Simulation summary

crystal	symmetry	functional	result
chalcopyrite BeSiN$_2$	-	r²SCAN	ordinary refractive index 2.068; refractive index for light polarized along the c axis 2.076
ZnBeTe$_2$	Pmn2$_1$, orthorhombic	r²SCAN	refractive index for light polarized along the a axis 2.681; refractive index n$_b$ (E ∥ b) 2.715; refractive index for light polarized along the c axis 2.703
ZnIn2Te4	I-4	r²SCAN	ordinary refractive index 2.966; refractive index for light polarized along the c axis 2.934
AgMg$_2$AlS$_4$	I$\bar{4}$2m, tetragonal	r²SCAN	ordinary refractive index 2.127; refractive index for light polarized along the c axis 2.069